First-principles data

amorphous In-Ga-Zn-O (In:Ga:Zn = 2:1:1), O atom (bonded to 1 Ga and 2 Zn; 3.38 Å from the defect) at an O vacancy (charge +2; the missing O was bonded to 1 In and 2 Ga; nearest metals In at 2.0 Å, Ga at 2.6 Å, Ga at 2.7 Å, Zn at 3.1 Å and Zn at 3.3 Å) by LAK on r2SCAN geometries (remark: such values missed their lab check; a learned potential made the glass) => ¹⁷O QCC (C_Q) 4.44 MHz
*SiH2F2 → *SiH2F + *F on NiSi2(111) (Si-terminated) by rev-vdW-DF2 (remark: this method missed its lab check) => energy barrier for the surface reaction from the adsorbed initial state 0.92 eV, transition-state level on the energy profile, with the gas-phase reactant as zero 0.71 eV
hydroxyl-covered (0001) face of alpha-Al2O3 bearing 15.3 bridged OH groups per square nanometre, Cl atom (bonded to Al; accepting 2 H bonds from O) of intact adsorbed AlCl, surface coverage 0.73 nm⁻² by r2SCAN ΔSCF on r2SCAN+rVV10 geometries (remark: its lab check passed, but had no case like this; partly dissociated, with a bond stretched by over 18%) => BE(Cl 2p3/2) relative to E_vac of the surface prior to adsorption (single-line experimental calibration) 201.59 eV
vacuum-separated HfO2 (011) slab containing 8 cation layers and constructed from the monoclinic structure (space group P21/c), 1 O replaced by NH on each surface per 37 Å² cell by r2SCAN+rVV10 (remark: not checked against measurements; sensitive to the arrangement of H) => absolute vacuum-level difference between the two surfaces 0.01 eV, Δ(E_vac − E_VBM) relative to the bare film (bulk VBM, mean of the two faces) 0.04 eV
single W adatom on the Mo(110) surface whose outermost layer is one-quarter Sn by transition-state theory on r2SCAN+rVV10 (remark: not checked against measurements; the added element's arrangement is assumed; the prefactor is assumed, and may be tenfold off) => single-path rate of place exchange between adatom and surface atom at 25 °C 1.3e-24 s⁻¹, single-path rate of place exchange between adatom and surface atom at 100 °C 2.5e-17 s⁻¹, single-path rate of place exchange between adatom and surface atom at 250 °C 5e-09 s⁻¹, single-path rate of place exchange between adatom and surface atom at 400 °C 0.00020 s⁻¹
gaseous Ir(CO)(PH3)⁺, singlet, cation of: carbonyl(phosphine)iridium by PBE0-D3(BJ)//ωB97X-D3(BJ) => singlet–triplet electronic energy gap (ET − ES) 0.41 eV
bare W(110), Mo(CO)6 adsorbed on a full inhibitor layer of benzotriazole (bound by benzotriazole → C6H5N3*; 2.0 per nm²), less one molecule per cell,, 1.48 nm² cell by transition-state theory on r2SCAN+rVV10 (remark: not checked against measurements; with estimated vibrations) => lg(k_des/s⁻¹), molecular desorption, T = 150 °C 12.5
amorphous In-Ga-O with In:Ga = 3:1, In atom (neighbours O at 2.08, 2.12, 2.23, 2.26, 2.27 and 2.31 Å; nearest metal In at 3.21 Å; 5.44 Å from the defect) at an O vacancy (charge +1; the missing O was bonded to 3 In and 1 Ga; nearest metals In at 2.1 Å, In at 2.1 Å, Ga at 2.4 Å, In at 2.6 Å and In at 3.6 Å) by HSE06 on r2SCAN geometries (remark: not checked against measurements; a learned potential made the glass; it may ionize in a larger cell; this method's Ga and In couplings were 30 to 70% too small in two measured radicals; the isotropic part lacks core polarization; this form is never the stable one in HSE06) => isotropic hyperfine parameter a for In-115 77.8 MHz, ¹¹⁵In hyperfine interaction along the principal axis of weakest coupling 76.2 MHz, ¹¹⁵In A-tensor principal value (middle by absolute value) 76.4 MHz, ¹¹⁵In A-tensor principal value (largest by absolute value) 80.8 MHz
LaCl3 surface with (10-10) orientation, reaction La(CH3)* + Cl* + CH4(g) → La(CH3)2* + HCl(g) at a top La atom (originally bonded to 8 Cl), 1.96 nm² surface cell by RPBE//r2SCAN+rVV10 (remark: not checked against measurements) => reaction energy of the ligand's uptake 2.92 eV
Pt2Si (I4/mmm), (213) surface, outer planes as cut: Pt/Si/Pt/Pt at depths of 0.0/0.3/0.7/1.3 Å, axes: 4.0 × 4.0 × 6.0 Å by r2SCAN+rVV10//rev-vdW-DF2 (remark: not checked against measurements) => vacuum work function 5.2 eV; vs experiment: Pt2Si (I4/mmm): work function = 5.6 eV
the aqueous oxidation of the Si-Si bond of SiH2-Si on an edge of a ten-atom cage cut from silicon and capped with H, as on a (100) face (a cluster model of silicon) by HO2⁻, 3 further explicit waters, etchant at 1 mol/L, multistep oxidation by ωB97M-V/C-PCM//B3LYP-D4 (remark: this method missed its lab check) => largest free energy barrier at 25 °C measured from the reactants or any preceding minimum 39.0 kJ/mol, log10 of the pseudo-first-order Eyring rate constant per bond in s⁻¹ at 25 °C and 1 mol/L etchant 6.0
molecular O2 trapped interstitially in an amorphous In/Ga/Zn oxide, In:Ga:Zn = 3:1:1, EF = E_CBM, with respect to O2(g), site bordering a void, geometry at charge 0: spin-triplet O2, both O atoms without metal bonds by HSE06 (relaxed in HSE06) (remark: a learned potential made the glass; not checked against measurements, and a related check on crystals missed; without dispersion; one site in one model) => defect formation energy E^f[X^q] for q = 0 0.89 eV, defect formation energy E^f[X^q] for q = -1 1.03 eV, defect formation energy E^f[X^q] for q = -2 0.84 eV
the aqueous cleavage of the Ge-Ge bond of Ge(OH)3-GeH3 (a cluster model of germanium) by HF, 3 further explicit waters, etchant at 1 mol/L, associative path by LC-ωPBE-D3(BJ)/SMD//B3LYP-D4 (remark: this method missed its lab check; in ωB97M-V/SMD it lies below a neighboring minimum, so is no barrier from that side) => Gibbs free energy difference ΔG at 25 °C of transition state 1 (Ge-F formation accompanied by H transfer) with respect to the sum of the isolated reactants 48.2 kJ/mol, Gibbs free energy of TS2 (Ge–Ge bond cleavage) relative to the separated reactants at 25 °C 171.1 kJ/mol, ΔG(separated reactants → H-transfer TS3) at 25 °C 153.1 kJ/mol
the gas-phase reaction AlEt3(NCMe) → AlEt3 + MeCN, NCMe: acetonitrile by a collision-limit estimate on r2SCAN-D4//PBE0-D3(BJ) (remark: not checked against measurements) => log10 of an upper bound on the high-pressure rate constant in s⁻¹ at 200 °C 8.7, log10 of an upper bound on the high-pressure rate constant in s⁻¹ at 300 °C 10.2, log10 of an upper bound on the high-pressure rate constant in s⁻¹ at 400 °C 11.3
MgO (Fm-3m), Cu on Mg's site, in its lowest form at each charge by DD-r2SCAN (remark: not checked against measurements) => isotropic elastic dipole in charge state -1 with the Fermi level at the VBM (positive for lattice expansion) 5.2 eV
clean ruthenium (0001) surface, tetrakis(dimethylamido)hafnium adsorbed on a full inhibitor layer of hexafluoroacetylacetone (enol) (bound by Hhfac → C5HO2F6* + ½ H2; 2.5 per nm²), 1.57 nm² supercell by transition-state theory on r2SCAN+rVV10 (remark: not checked against measurements; with estimated vibrations) => activation energy for molecular desorption from the Arrhenius equation at 250 °C 0.76 eV, log10(A_des / s⁻¹) for molecular desorption at 250 °C 19.1, lg(k_des/s⁻¹), molecular desorption, T = 150 °C 10.0, lg(k_des/s⁻¹), molecular desorption, T = 250 °C 11.8, lg(k_des/s⁻¹), molecular desorption, T = 350 °C 12.9